First-principles data

compound & space group & method & result \\
\hline
Ba$_{6}$ZnCo$_{5}$Si$_{6}$O$_{24}$ & No. 1 & r²SCAN+U & energy above the convex hull 16 meV per atom; density ρ 4.60 g/cm^3 \\
LiGaAs2O7 & C2 & r2SCAN & magnitude of the Ga quadrupole coupling constant 6.59 MHz; highest nuclear quadrupole resonance frequency of gallium 3.31 MHz; EFG tensor eigenvalue V$_{zz}$ for As 11.8 ×10²¹ V/m²; η$_{Q}$(As) 0.18; magnitude of the As quadrupole coupling constant 89.1 MHz; highest nuclear quadrupole resonance frequency of arsenic 44.8 MHz \\
KInSnCl$_{6}$ & No. 149 & r²SCAN+rVV10 & NN In–Cl separation 2.53 angstrom; NN Sn–Cl separation 2.84 angstrom; NN K–Cl separation 3.10 angstrom \\
C$_{4}$H$_{10}$Cl$_{2}$N$_{10}$Zn & No. 15 & r²SCAN+rVV10 & NN N–H separation 1.01 angstrom; NN C–H separation 1.08 angstrom; NN C–N separation 1.30 angstrom; NN Zn–N separation 2.00 angstrom; NN Zn–Cl separation 2.27 angstrom \\